First-principles data

PBEsol on HSE06 geometries predicts that the (Ti_Zr + Si_Zr) complex in monoclinic ZrO₂ (P2₁/c, No. 14) (charge +1, spin 1/2, about C1 symmetry, nucleus: Zr with 7 O at 2.04 to 2.28 Å, 2.18 Å from the atom with the most spin) (remark: a lower, rearranged state exists; the isotropic part is numerically unsure by about 3 MHz; the isotropic part lacks core polarization) has a ⁹¹Zr isotropic hyperfine coupling constant of 5.73 MHz.
DD-PBE0 on HSE06 geometries predicts that the (La_Zr + Ga_Hf) complex in ordered Hf₀.₅Zr₀.₅O₂ (Pc, No. 7) (polar orthorhombic phase, Hf and Zr in alternate (001) planes, charge -1, spin 1/2, about C1 symmetry, nucleus: Zr with 7 O at 2.05 to 2.30 Å, 2.15 Å from the atom with the most spin) (remark: this charge is never the stable one; the isotropic part is numerically unsure by about 3 MHz; the isotropic part lacks core polarization) has a ⁹¹Zr isotropic hyperfine coupling constant of 13.0 MHz.